Computed values

* LaNiAgSi₂ in P4/nmm, (100) facet, 6.3 Å slab: HISS work function Φ 3.90 eV
* Pd₇SnP₂ in Fmmm, (110) facet, 4.0 Å slab: GGA-PBEsol work function Φ 4.76 eV
* HfWTi₂O₈, film, in (100) orientation,, ~10 Å thick ({100} of the parent tetragonal lattice), outermost O replaced by Se: HSE (remark: doubtful) work function Φ 5.53 eV
* Pd₂Au₈Ag in C2/m, (100) facet, 14.0 Å slab: HISS work function Φ 4.90 eV